| Compound | Space group | System | expt. | Method | Remark | Surface energy [J/m2] |
|---|---|---|---|---|---|---|
| orthorhombic MnCoNi2(110) | Pmmm, No. 47 | film 8.1 angstroms in thickness | - | PET-OMat-S (machine-learned potential) | not the ground state | 1.96 |
| MnP-type iridium monosilicide(001) | Pnma, No. 62 | film 6.3 angstroms in thickness | - | SevenNet-l3i5 (machine-learned potential) | - | 1.37 |
| wurtzite aluminum arsenide(11-20) | P63mc, No. 186 | film 10.1 angstroms in thickness | - | PBE | - | 0.63 |
| rhombohedral InGaTe2(11-20) | R-3m, No. 166 | film 8.5 angstroms in thickness | - | PET-OMat-S (machine-learned potential) | - | 0.09 |
| trigonal InGaAlP3(11-20) | P3m1, No. 156 | film 7.9 angstroms in thickness | - | PBE | doubtful: it includes the strain energy of another functional's geometry | 0.68 |
| cubic AgCuNiSn(110) | F-43m, No. 216 | film 8.9 angstroms in thickness | - | PBE | - | 0.72 |
| ZrSi2 | Cmcm | (001) surface, 5.5 Å film | - | PBE | - | 1.62 |
| rock-salt TiC | Fm-3m | (110) surface, 9.2 Å film | TiC (Fm-3m): mean surface energy = 1.19 J/m² (polycrystal) | PET-OMat-S (machine-learned potential) | - | 3.34 |
| Sc4InGa | P-6m2 | (11-20) surface, 5.0 Å film | - | PBE | - | 1.10 |
| CsCl-type rubidium bromide(110) | Pm-3m, No. 221 | film 17.3 angstroms in thickness | - | PW91 | doubtful: it includes the strain energy of another functional's geometry | 0.13 |
| HgCdSTe | R3m | (11-20) surface, 4.4 Å film | - | PET-OMat-S (machine-learned potential) | - | 0.11 |
| tetragonal Rb2ClBr(110) | P4/mmm, No. 123 | film 11.6 angstroms in thickness | - | PBE | - | 0.15 |